According to PBEsol, Co3Cu in P-6m2 has a ρ of 9.339 g/cm^3, a mean nearest-neighbour (NN) spacing of 2.434 angstrom, an a-axis length of 2.467 angstrom, a unit cell dimension c of 8.106 angstrom and an average of the 12 shortest interatomic distances from the Cu site of 2.500 angstrom.

According to PBE, TiO2 in Fd-3m (-1.6% uniaxial deformation along [001]) has a ρ of 1.792 g/cm^3, a mean nearest-neighbour (NN) spacing of 1.818 angstrom, a shortest bond length from O to its first coordination sphere of 1.818 angstrom, a longest O–X distance (X = first-shell neighbor) of 1.818 angstrom and a mean lateral strain ε_lat of 0.695 %. Experimentally, unstrained TiO2 (phase not stated) has a density of 4.26 g/cm³ (theoretical density).

According to PBEsol, Hf3CN2 in Immm has a ρ of 13.70 g/cm^3, a mean nearest-neighbour (NN) spacing of 2.256 angstrom, an a-axis length of 3.207 angstrom, a unit cell dimension b of 4.522 angstrom, a unit cell dimension c of 9.622 angstrom and an average of the 6 shortest interatomic distances from the Hf site of 2.266 angstrom.

According to PBE, orthorhombic CsPbBr3 in Pnma has a ρ of 4.590 g/cm^3, a mean nearest-neighbour (NN) spacing of 3.175 angstrom, an a-axis length of 8.520 angstrom, a unit cell dimension b of 11.89 angstrom, a unit cell dimension c of 8.281 angstrom and an average of the 6 shortest interatomic distances from the Pb site of 3.046 angstrom. As measured, it has a density of 4.87 g/cm³ (orthorhombic, 300 K) and a = 5.874 Å (perovskite, on the paper's own axes).

According to r2SCAN, Sn2SO5 in C2/m has a ρ of 4.953 g/cm^3, a mean nearest-neighbour (NN) spacing of 1.761 angstrom, an a-axis length of 13.76 angstrom, a unit cell dimension b of 5.554 angstrom, a unit cell dimension c of 6.882 angstrom and an interaxial angle β in the conventional cell of 117.0 degrees. Experimentally, Sn2SO5 (P-421c) has a density of 4.35 g/cm³ (calculated from X-ray cell).

At the PBE level, PtSi in P4/nmm shows a ρ of 12.51 g/cm^3, a unit cell dimension c of 4.980 angstrom and an average of the 10 shortest interatomic distances from the Pt site of 2.728 angstrom. As measured, PtSi (Pnma) has a density of 12.4 g/cm³ (300 K).

According to PBE, PtIr2NiSi4 in Pm has a ρ of 10.89 g/cm^3, a mean nearest-neighbour (NN) spacing of 2.397 angstrom, an a-axis length of 5.368 angstrom, a unit cell dimension b of 3.525 angstrom, a unit cell dimension c of 6.047 angstrom and an interaxial angle β in the conventional cell of 90.43 degrees.

At the PBEsol level, RbGaO2 in Fd-3m (+1% biaxial strain in the (001) plane) shows a ρ of 4.243 g/cm^3, a mean nearest-neighbour (NN) spacing of 2.215 angstrom, a shortest bond length from Rb to its first coordination sphere of 3.425 angstrom and a longest Rb–X distance (X = first-shell neighbor) of 3.624 angstrom.